Crystal  Symmetry  Case  Method  Remark  Result
AgCs₅Se₃  P31m  -  GGA-PBE  -  cell parameter a 9.633 angstrom; cell length c 5.351 angstrom
Mg₂GeSiN₄  P2₁  aluminum at the magnesium position (site 1 of 2), sublattice concentration 1/8  LDA  -  calculated widest gap in the density of states around EF 3.153 eV; calculated energy of the lowest unoccupied state relative to the highest occupied state 0.000 eV
Co₁₂WNbTa₂  I4/mmm  -  GGA-PBEsol  -  calculated density 12.22 g/cc; mean nearest-neighbour (NN) spacing 2.511 angstrom; cell parameter a 7.152 angstrom; cell length c 7.149 angstrom; mean interatomic distance between niobium and its 12 nearest neighbouring atoms 2.533 angstrom; mean interatomic distance between tungsten and its 12 nearest neighbouring atoms 2.509 angstrom
CdScMgSr  -  (110)-oriented film, ~8 Å thick, outermost Sr replaced by Ca  GGA-PBEsol  -  calculated Eg 0.00 eV
ordered Cd₀.₅Zn₀.₅Te  P3m1  (112̄0)-oriented surface, 9.0-Å-thick slab  GGA-PBEsol  doubtful: it includes the strain energy of another functional's geometry  surface energy σ 0.23 J/m^2
Al₄PAs₂Sb  R3m  germanium at the antimony position, sublattice concentration 1/4  GGA-PBEsol  -  cell parameter a 4.023 angstrom; cell length c 40.01 angstrom; average distance from the impurity site to the 4 nearest atoms 2.442 angstrom; change in cell volume per atom -1.704 %
rutile VO₂  -  niobium at the vanadium position, sublattice concentration 1/8  LDA  -  DOS near EF (about ±0.4 eV) 0.623 states/eV per atom
delta1-MoN  -  -  PW91  -  DOS near EF (about ±0.2 eV) 0.561 states/eV per atom; mean carrier speed at the Fermi energy 6.115 10⁵ m/s
CuNaO₂  C2/m  (010)-oriented surface, 8.3-Å-thick slab  WC  -  IP 4.02 eV
GaS  R3̄m  zinc at the gallium position, +2.4% biaxial strain in the (0001) plane, 1/14 doping  r2SCAN+D3(BJ)  doubtful: it includes the strain energy of another functional's geometry  substitutional energy 0.69 eV
NiCoRu  P3m1  (112̄0)-oriented surface, 3.9-Å-thick slab  MACE-MPA-0 (machine-learned potential)  -  surface energy σ 2.40 J/m^2
NbZrN₂  Pmma  oxygen at the nitrogen position (next to 2 Nb and 4 Zr), 6.25% O-doped  WC  -  DOS near EF (about ±0.4 eV) 0.383 states/eV per atom